Simulation summary

dissociation of adsorbed N2H4 into adsorbed NH2NH and H on Rh(111) with 1.3 preadsorbed Cp ligands per nm², 1.57 nm² cell by harmonic transition-state theory on r2SCAN+rVV10//rev-vdW-DF2 (remark: the same calculation in rev-vdW-DF2 missed its lab check on clean surfaces' barriers; the slab's lower magnetic state isn't used) => log10(kf/s⁻¹) at 200 °C 6.6, log10(kf/s⁻¹) at 300 °C 7.7, log10(kf/s⁻¹) at 400 °C 8.5, log10 of the reverse rate constant in s⁻¹ at 300 °C, per site at unit coverages 2.2